Simulation summary

| formula | case | functional | remark | average first-shell distance around molybdenum [angstrom] | distance from Mo to its closest neighboring atom [angstrom] | length of the longest bond between molybdenum and its nearest neighbours [angstrom] | distance of Mo from the ideal lattice position [angstrom] | total magnetization per dopant atom [μB] | mean nearest-neighbour distance at the substitution site in the pristine host [angstrom] |
|---|---|---|---|---|---|---|---|---|---|
| Zn<sub>2</sub>SnO<sub>4</sub> (P<sub>4122</sub>), with 12.5% of Sn replaced by Mo (1.5 × 10^21 cm^-3) | periodic array of neutral dopants, at the undoped r2SCAN lattice, site symmetry 2 | DFT (r2SCAN) | not checked against measurements | 2.052 | 1.971 | 2.100 | 0.02 | 2 | 2.076 |